Formula	Case	Functional	Remark	Result
gas-phase reaction MoH2Cp2 + Si(OH)2(OSiH3)2 → MoH(OSi(OH)(OSiH3)2)Cp2 + H2	second reactant: a molecular model of a geminal silanol; surface modeled: silica	PBE0-D3(BJ)//ωB97X-D3(BJ)	not checked against measurements	ΔH‡(298 K) relative to separated reactants on the singlet surface 152.3 kJ/mol
tricarbonyl(1,3-cyclohexadiene)ruthenium adsorbed on TiN(111), with a full layer of NH in the places of the next N	coverage 1.08 × 10¹⁴ cm⁻², molecular state	r2SCAN+rVV10	an idealized termination	q_ads (Bader, net) -0.02 e; adsorbate-induced work function change 0.26 eV
Si(110) terminated with 1 ML H (one per top Si atom) and loaded with 1.6 HCl/nm²	removal of one surface atom as SiCl2(g), A = 1.25 nm² per surface cell	RPBE//r2SCAN+rVV10	not checked against measurements; a rebuilt layer, which a real surface needn't reach; an upper bound	removal energy of the most easily removed site found, with surface species providing any ligands 1.04 eV
an isolated pair of neutral B and Sn atoms	lowest electronic state found, relative to the separate atoms	scalar-relativistic PBE0	not checked against measurements	energy relative to the separated atoms at R = 0.125 Å 11356.6 eV; energy relative to the separated atoms at R = 0.15 Å 8277.5 eV; energy relative to the separated atoms at R = 0.2 Å 4880.0 eV; energy relative to the separated atoms at R = 0.25 Å 3071.2 eV; energy relative to the separated atoms at R = 0.3 Å 2018.3 eV; energy relative to the separated atoms at R = 0.35 Å 1386.1 eV
Mg-doped polar orthorhombic ZrO2 (Pca2₁) with Mg on 6.25% of cation sites and charge-compensating vacancies on 3.12% of O sites	no applied stress, one quasirandom Zr30Mg2O62 supercell, single-domain homogeneous reversal, Pbcm-mediated, O crossing from one side of the cation planes to the other	HSE06 on r2SCAN+rVV10 geometries	not checked against measurements	barrier height for polarization switching 160.2 meV per formula unit
gas-phase dissociation BMe2Cl⁺ → BMe2⁺ + Cl	-	ωB97M-V//ωB97X-D3(BJ)	not checked against measurements	E_diss at 0 K 1.02 eV
gaseous Mo(EtCp)	name: (ethylcyclopentadienyl)molybdenum	PBE0-D3(BJ)//ωB97X-D3(BJ)	-	electronic energy of the doublet state relative to the sextet state 0.33 eV; electronic energy of the quartet relative to the sextet 0.22 eV
wurtzite-type AlN with indium substituted on 8.33% of the cation sites	(0001) layer, +2% biaxial strain, one quasi-random Al44In4N48 structure, lowest polarization-inversion path found with no constraint on the path, 48 formula units	r2SCAN	not checked against measurements	barrier height for polarization switching 82.6 meV per formula unit
one Sr atom on free-standing monolayer h-BN with a single B vacancy	where it lands	r2SCAN+rVV10	-	atoms-in-molecules (AIM) charge on Sr 1.54 e; Sr magnetic moment (Hirshfeld) 0.01 Bohr magnetons; net magnetic moment (spin) 1 Bohr magnetons; distance of closest approach between Sr and N atoms 2.27 Å
gaseous WFCl5	name: pentachlorofluorotungsten	PBE0-D3(BJ)//ωB97X-D3(BJ)	not checked against measurements	vertical ionisation energy (VIE) 10.93 eV; adiabatic IE 10.18 eV; EA_vert 3.83 eV; adiabatic electron affinity EA_ad 4.04 eV; anion vertical electron detachment energy (VEDE) 4.22 eV
amorphous In-Ga-Zn-O (In:Ga:Zn = 3:1:2)	O atom (bonded to 4 In; to 4 In and 1 Zn without the defect; 2.82 Å from the defect) at an O vacancy holding one H (charge +1; as H on metal; the missing O was bonded to 2 In, 1 Ga and 1 Zn; nearest metals Zn at 2.0 Å, In at 2.1 Å, Ga at 2.3 Å, In at 2.5 Å and Zn at 3.2 Å)	LAK on r2SCAN geometries	such values missed their lab check; a learned potential made the glass	¹⁷O QCC (C_Q) -2.27 MHz
a shorted capacitor of polar (Pca21) Hf0.5Zr0.5O2 (001) between V-ended VN(111) electrodes	8 cation planes thick, ordered alloy, rock-salt VN strained to fit the film, abrupt single-domain model, polarization counted from cubic fluorite	PBEsol on r2SCAN+rVV10 geometries	the same calculation in r2SCAN+rVV10 missed its lab check; includes any change in the interface's bonding	change in electron Schottky barrier height on polarization reversal (P away from minus toward the electrode) -0.30 eV
substitutional fluorine impurity (F_O) in low-density (5.53 g cm⁻³) amorphous InGaZnO4	O site with original O–In bond lengths of 2.13, 2.16, 2.22 and 2.34 Å, E_F at the CBM, referenced to ½F2 and ½O2	HSE06	a learned potential made the glass; not checked against measurements; one site in one model	E_f (q = +1) -0.66 eV
amorphous WO3 with 4.1 OH/nm² (model of the native oxide on W)	reaction [C2H3O2]* + HfCl4 → Cl* + [C2H3O2]HfCl3 at a full inhibitor layer of acetic acid (bound by AcOH + OH* → C2H3O2* + H2O; 3.4 per nm²), slab cell with a surface area of 1.46 nm²	optB88-vdW//r2SCAN+rVV10	not checked against measurements; an unconfirmed saddle; one patch of a glass that a learned potential made	E_TS relative to the separated reactants 0.59 eV; E_TS − E_IS, with the adsorbed state as initial state (IS) 2.01 eV
bare Ru(0001)	reaction HfCp(NMe2)3 → Hf(C5H5)(NMe2)2* + NMe2* (HfCp(NMe2)3 = (cyclopentadienyl)tris(dimethylamido)hafnium) at a full inhibitor layer of ethanethiol (bound by EtSH → C2H5S* + ½ H2; 6.3 per nm²), 1.57 nm² cell, gas at 10 Pa	transition-state theory on r2SCAN+rVV10	not checked against measurements; from a constrained structure, not a true saddle; with estimated vibrations	log10 of the forward prefactor in s⁻¹ at 250 °C, with the adsorbed state as the initial state 8.4; log10 of the rate constant from the adsorbed state in s⁻¹ at 250 °C -47.1
fluorine–platinum neutral-atom pair in isolation	b = 0 trajectory on the lowest electronic state found, as a function of relative translational energy	scalar-relativistic PBE0	not checked against measurements	distance of closest approach r_0 at E = 1000 eV 0.507 Å; distance of closest approach r_0 at E = 3000 eV 0.3453 Å